formula  symmetry  system  method  remark  result
Ba₃Ga₄Si₂  C2/m, #12  -  DFT-PBEsol  -  density of states within about 0.4 eV of the Fermi level 0.510 states/eV per atom
PtPdGe₄  R-3m, #166  neutral Pd-on-Pt antisite (Pd_Pt), supercell size: 24 atoms  DFT-PBEsol  -  density of states within about 0.4 eV of the Fermi level 0.414 states/eV per atom
211 MAX phase Ta₂AlC  -  Cd on the Al site (Cd_Al), 1/8 substitution  DFT (LDA)  -  density of states within about 0.4 eV of the Fermi level 0.329 states/eV per atom
YPd₅Te  P4/mmm, #123  neutral Y monovacancy (V_Y), supercell size: 28 atoms  DFT-r2SCAN  -  density of states within about 0.4 eV of the Fermi level 0.364 states/eV per atom
CuAuO₂  I4₁22, #98  -  DFT-r2SCAN  -  density of states within about 0.4 eV of the Fermi level 0.472 states/eV per atom
Nb2Mn3Pt  R-3m  Ni substituting for Pt, 1 in 4  vdW-DF3-opt1  -  density of states within about 0.4 eV of the Fermi level 1.101 states/eV per atom
Ni7Al  Fm-3m  -  r2SCAN+rVV10  -  density of states within about 0.4 eV of the Fermi level 0.962 states/eV per atom; spin polarisation near the Fermi level -61.06 %; largest spin moment on one atom 0.824 μB
delafossite PtCoO₂  -  Ta on the Pt site (Ta_Pt), 1/7 substitution  DFT-r2SCAN  -  density of states within about 0.4 eV of the Fermi level 0.407 states/eV per atom
Y₂Rh₅P₂  P4/mmm, #123  -  DFT-PBEsol  -  density of states within about 0.4 eV of the Fermi level 0.479 states/eV per atom
Ca₃LaPt₈  P1, #1  neutral Pt monovacancy (V_Pt) (site 4 of 4), supercell size: 36 atoms  vdW-DF-cx  -  density of states within about 0.4 eV of the Fermi level 0.584 states/eV per atom
La₂FeZnO₆  R-3, #148  Sr on the La site (Sr_La), 1/8 substitution  DFT-PBEsol  -  density of states within about 0.4 eV of the Fermi level 0.367 states/eV per atom; spin polarisation near the Fermi level -96.11 %; net spin moment of the cell 9 μB; largest spin moment on one atom 1.805 μB
Ta3WO6  R3  Nb substituting for Ta (site 3 of 3), 1 in 12  HSEsol  doubtful: the cells may differ in a second way, such as a distortion that only some of them made, so their differences needn't come from the stated change  density of states within about 0.4 eV of the Fermi level 0.120 states/eV per atom
TaWSSe₃  P-6m2, #187  neutral Se monovacancy (V_Se) (site 3 of 3), supercell size: 36 atoms  rVV10  -  density of states within about 0.4 eV of the Fermi level 0.463 states/eV per atom
Cs₂NbBr₂I₄  I4/mmm, #139  neutral Nb monovacancy (V_Nb), supercell size: 36 atoms  DFT-HSE06  -  density of states within about 0.4 eV of the Fermi level 0.399 states/eV per atom
WPt₅  R32, #155  -  SOGGA  -  density of states within about 0.4 eV of the Fermi level 0.853 states/eV per atom
MgLaCoAl₂  P4/mmm, #123  -  HSE12s  -  density of states within about 0.4 eV of the Fermi level 0.286 states/eV per atom